Calculated properties

According to ωB97M-V/SMD//B3LYP-D4 with no outer waters, aqueous [Bi(CH3N5)(OH)2(H2O)3]⁺ (distorted octahedral, singlet, ligand bound by 1 ring N, protonated at ring N; ligand, in any protonation state: 5-aminotetrazolate) has an energy of the highest occupied molecular orbital of -9.572 eV, an orbital energy of the possibly diffuse LUMO of 0.642 eV, an implicit solvation energy of -333.3 kJ mol⁻¹ and a dipole moment relative to the centre of mass of 6.38 D.
According to HSE06-D3(BJ)//r2SCAN+rVV10, the reaction Ti* + 4 CH3COOH(g) → Ti vacancy holding 4 H + Ti(CH3COO)4(g) at a top Ti atom (originally bonded to 5 O) on bare anatase TiO2(101) (1.55 nm² cell) (remark: r2SCAN+rVV10 missed its lab check on which materials etch; the last uptake includes an O atom's return to its site) has a ΔE_rxn per atom removed (overall reaction) of -0.44 eV.
According to LAK ΔSCF on r2SCAN geometries, an N atom (bonded to 5 Ta at 2.10 to 2.23 Å; 3.1 Å from the defect's centre; in the electrode's outer plane) at Si on Hf's site (3.0 Å into the amorphous HfO2 from the electrode's outer plane) in a stack of a-HfO2 between two TaN(001) contacts (4.8 extra O/nm²) (remark: atoms' shifts narrowly missed their lab check; one small model of the interface; the stack has a lower, rebuilt form; includes a wider rearrangement of the stack) has a ΔEB(N 1s) relative to the same atom in the defect-free system of 0.08 eV.
According to r2SCAN+rVV10, 1T-TiS2 monolayer, free-standing, with one top-side S point vacancy and one Zr atom (remark: this method missed its lab check; the atom pulls one of the sheet's from its place) has a transition-state energy for penetration relative to the free atom of -4.87 eV, an energy relative to bulk Zr at the transition state for passing through of 1.09 eV and a ΔETS for passing through the sheet (ref. adatom on pristine sheet) of 1.51 eV.
At the r2SCAN+rVV10 level, the reaction SiH2* → SiH* + H* (further dissociation; following SiH4 → SiH3* + H* and then SiH3* → SiH2* + H*; the grafted Si is bonded to four W of the surface) on bare W(110) (1.13 nm² cell) shows a Bader atomic charge Q(W) of the reacting atom in the transition-state structure of 0.09 e, a Bader atomic charge Q(Si) of the reacting atom in the transition-state structure of 0.54 e and a Bader atomic charge Q(H) of the reacting atom in the transition-state structure of -0.40 e.
According to DD-r2SCAN, As on the Ga site in 3C-gallium monophosphide (μ_tot(q = 0) = 0 μB, μ_tot(q = -1) = 1 μB) (remark: from an extrapolated curve; such values missed their lab check) has a Franck–Condon relaxation energy in charge state -1 after a vertical transition from charge state 0 of 0.42 eV and a Huang–Rhys factor on the q = -1 potential energy surface, starting from the q = 0 structure of 43.
At the rev-vdW-DF2 level, the band of the rock of CH2 bonded to C and N (mixed with the torsion of OH bonded to Si; C-C stretch of CH2 bonded to two C; the 2nd highest in wavenumber of 4 such; one mode per cell) at the reacting site after the step O-H* + SiMe3(NC4H8) → O-SiMe2(NC4H8)* + CH4 on α-cristobalite SiO2(101) with 4.9 single silanols per nm² (1.6 nm² cell) (remark: not checked against measurements; the product may have lower forms) shows an out-of-plane IR intensity per cell of 0.5 km/mol.
At the RPBE level, Co impurity at the coincidence-matched Rh(111)/Ta(110) (bcc) heterointerface (one solute per 0.75 nm² of interface, lattice-matched at 6:5 surface cells with a 19.5° twist, mismatch strain of -0.4% and -2.4% taken up by Ta) (remark: not checked against measurements; an idealized interface, with no sites tried inside the Ta) shows a min E_seg vs. substitutional solute in bulk Rh (E_seg < 0: segregation favored) of -0.04 eV.
At the DFT-HSE06 level, Ca on Ga's site next to interstitial Ga in wurtzite GaN [P63mc] (in its lowest form at each charge) (remark: not checked against measurements) shows a defect relaxation volume in charge state +2 at EF = E_VBM of 21.3 Å3, a trace of the relaxation volume tensor for q = +2, EF at the CBM of 33.5 Å3, a sensitivity of the defect formation energy to biaxial tensile strain in the (001) plane, charge state +2, electron chemical potential at the VBM of -406 meV/%, a minimum ∂E_form/∂ε over orientations, uniaxial tension along [100] with lateral relaxation, charge state +2, Fermi level at Ev of -139 meV/% and a strain coefficient of the formation energy (tension positive) for uniaxial loading along [100] with free lateral relaxation, most positive over orientations, charge +2, Fermi level at EV of -134 meV/%.
According to optB88-vdW//rev-vdW-DF2, the Mo((CH3)3CN)2(N(CH3)2)2* → Mo((CH3)3CN)2(N(CH3)2)* + N(CH3)2* step on Mo(321) with a preadsorbed NH layer of 9.0 nm⁻² (periodic surface cell of 1.67 square nanometres) (remark: the same calculation in rev-vdW-DF2 missed its lab check on clean surfaces' barriers; the layer rearranges into a higher form than its reference, and a lower one may exist; the search may have missed a lower arrangement of the layer; any barrier to entering the layer is left out) has an ETS − E(gas-phase reactant) of -2.04 eV.
At the rev-vdW-DF2 level, a 5-layer WS2 film with layer sequence AbA BcB AbA BcB CbC (anion sites in capitals, lettered from the bottom) (stacking listed bottom to top, anions in uppercase) (remark: not checked against measurements; this method probably binds layers somewhat too strongly) shows a binding energy per interface between layers of 22.63 meV Å⁻².
According to DFT-HSE06, an O atom (bonded to 2 Si at 1.62 Å with an angle of 132°; 3.2 Å from the defect's centre; 3.0 Å into the amorphous SiO2 from the interface) at a Si dangling bond (backed by three Si, a model of the Pb1 centre) with added CH3 (charge 0; 0.5 Å into the amorphous SiO2 from the interface) in a stack of SiO2-covered Si(001) (remark: one small model of the interface) has a ground-state intrinsic atomic orbital (IAO) charge on the oxygen atom of -0.93 e.